Simulation summary

NaBaAgSiO4 (space group P-421m) by r2SCAN => mass per unit volume 5.20 g/cm3, formation energy with respect to competing phases 66 meV atom⁻¹, energy of cohesion 5.09 eV atom⁻¹
K4Ti3S14 (space group C2/c) by r2SCAN => r2SCAN high-frequency relative permittivity 5.17
SrRh3O6 (space group C2/m, monoclinic) by r2SCAN (remark: the magnetic order is undecided) => magnetic moment per atom 0.06 Bohr magnetons per atom
Hf2TiO6 (space group P2_1/c, monoclinic) by r2SCAN => formation energy per atom -3.61 eV atom⁻¹
Tl2S (space group P63/mmc) by r2SCAN+rVV10 => bulk modulus K 19 GPa
Co2GeSe (space group Pmn2_1, orthorhombic), (101) slab by r2SCAN+rVV10 => surface formation energy 1.11 J/m^2
Y5SiSe4 (space group Immm, orthorhombic), (010) slab by r2SCAN => surface formation energy 0.64 J/m^2
KMg2BiTe (space group Pnma, orthorhombic), H_i center by r2SCAN, against HSE06's band edges (remark: relaxed again to a volume 9% larger than its try's) => donor ionization energy ΔED from the conduction band edge 0.71 eV, min(ET − EV, EC − ET) for the deepest defect level 0.57 eV, formation energy of interstitial H⁺ with the Fermi level at the valence band maximum 0.74 eV
Ba3Ge2Bi3(OH)3 (space group C2/m) by the single-layer tool (HSE06, on r2SCAN+rVV10's structure) => band gap Eg of an isolated single layer at the HSE06 level 0.15 eV
SnP2O7 (space group P6_3/m, hexagonal) by HSE06 => theoretical min. direct gap 6.38 eV, bandgap calculated with spin–orbit coupling (SOC) 6.38 eV
Th13O14Te12 (space group P-3m1) by HSE06 => theoretical energy band gap 1.58 eV
AlSi6C6NH (space group P-3m1, trigonal) by HSE06 => theoretical min. direct gap 2.34 eV